[r²SCAN] hexagonal titanium monoselenide (P-6m2), I dopant on a Se site (ISe), 1 out of 18: DOS within ~0.4 eV of EF = 0.401 states/eV per atom
[SevenNet-l3i5 (machine-learned potential)] tetragonal W-Co compound W2Co(100) (I4/mcm), 11.8 Å slab: surface energy per unit area = 3.89 J/m2
[MACE-MPA-0 (machine-learned potential)] tetragonal Zr-Co-Ni-Bi compound Zr2CoNiBi2 (P-4m2): θD from elastic constants = 308.0 K
[LAK] cubic MgZr3O (magnesium zirconium oxide) (Pm-3m), neutral Zr antisite on the Mg site (ZrMg), vs. pure elements, 35 atoms/cell (remark: doubtful: it includes the strain energy of another functional's geometry): defect formation enthalpy ΔHf = -0.42 eV
[BEEF-vdW] rhombohedral tantalum(IV) sulfide (R-3m), In dopant on a Ta site (InTa), 1 out of 8: ΔE_sub = 2.65 eV
[PBEsol+D3(BJ)] orthorhombic In7GaP4As4 (Pmm2), neutral interstitial O atom (O_i), vs. pure elements, 32 atoms/cell (remark: doubtful: it includes the strain energy of another functional's geometry): defect formation enthalpy ΔHf = -1.66 eV
[optB88-vdW] Ta4Nb3 (R-3m), neutral Ta vacancy (next to 4 Nb and 4 Ta), 28-atom cell: DOS within ~0.4 eV of EF = 1.254 states/eV per atom
[r²SCAN] orthorhombic K2RbTlCd2Si2S8 (P222) (remark: doubtful: the cell and its end members may not have kept one structure): ΔE_mix vs. I222 KTlCdSiS4 and I222 KRbCdSiS4 = 1.159 meV atom⁻¹
[GGA-PBEsol] monoclinic IrNi3B2 (iridium nickel boride) (C2/m), (100) face, 11.3 Å slab: workfunction = 5.21 eV
[rMS-RPBEl] rhombohedral RbCrF6 (rubidium chromium fluoride) (R-3), (11-20) face, 7.5 Å slab: magnetization M = 0.12 μB/atom
[HISS] hexagonal Ba-Ag-In compound Ba2Ag3In6 (P-62m): DOS within ~0.4 eV of EF = 0.381 states/eV per atom
[HSE] cubic TaCoSi (tantalum cobalt silicide) (F-43m): calculated width of the largest electronic gap close to EF = 1.841 eV, calculated energy of the lowest unoccupied state relative to the highest occupied state = 1.841 eV
[GGA-PBEsol] monoclinic In3Ga5P7Sb (Pm), Al dopant on an In site (AlIn) (site 2 of 3), 1 out of 6: calculated energy of the lowest unoccupied state relative to the highest occupied state = 0.000 eV
[DFT-LDA] CoPtSe4 (cobalt platinum selenide), neutral Se antisite on the Co site (SeCo) in a sheet, 36 atoms/cell: DOS within ~0.4 eV of EF = 0.720 states/eV per atom
[r²SCAN] 9M-barium iridate: heat of formation = -1.82 eV/atom
[PBEsol+DMFT] cubic Fe11Si5 (iron silicide) (Pm-3m), Sn dopant on a Fe site (SnFe) (next to 8 Fe), doped with 4.55% tin: largest long-lived d-shell local moment in the paramagnetic state = 2.390 μ_B, instantaneous d-shell moment (maximum over sites) = 2.638 μ_B
[rVV10] MnAlSi (I4mm), (110) surface, 10.6 Å film: workfunction = 4.51 eV
[HSE06+D3(BJ)] tetragonal NbSiSe (P4/nmm), neutral vacancy on the Nb sublattice (VNb), vs. pure elements, 48 atoms/cell (remark: doubtful: it includes the strain energy of another functional's geometry): defect formation enthalpy ΔHf = 3.05 eV
[r²SCAN] NiAs-type titanium(II) sulfide, Au dopant on a Ti site (AuTi), 1 out of 18: ΔE_sub = 4.04 eV
[SG4] rhombohedral MgCd4Te5 (magnesium cadmium telluride) (R3m), (11-20) face, 6.9 Å slab: ionisation energy = 5.24 eV
[r²SCAN] orthorhombic La-Pt-Ga-Al compound LaPtGa2Al(100) (Imm2), 17.0 Å slab: DOS within ~0.2 eV of EF = 0.545 states/eV per atom
[HSE] orthorhombic Fr2CdTe2 (francium cadmium telluride) (Ibam): calculated width of the largest electronic gap close to EF = 2.365 eV, calculated energy of the lowest unoccupied state relative to the highest occupied state = 2.365 eV
[GGA-PBEsol] tetragonal Mg-Sc-In compound MgSc3In2(110) (P4/mmm), 5.0 Å slab: DOS within ~0.2 eV of EF = 1.237 states/eV per atom
[GAM] tetragonal BaO10 (barium oxide) (P4/mmm): DOS within ~0.4 eV of EF = 0.922 states/eV per atom